Computed values

ZnSrSi in P63/mmc was studied in TASK, where its density of states within about 0.2 eV of the Fermi level equals 0.108 states/eV per atom.
Within PBEsol+DMFT, rhenium on the nickel site in tetrataenite (FeNi) (1 in 16) is found to have a largest lasting moment of a d shell in the paramagnet of 2.167 μB and a largest instantaneous moment of a d shell of 2.548 μB.
SnRh5(010) in Cmmm (17.4 Å film) was studied in DFT (LDA), where its work function equals 5.09 eV.
Within r2SCAN+D3(BJ)-ATM, BaAu3In3 in Pmmn is found to have a volume of 23.9 Å³ per atom.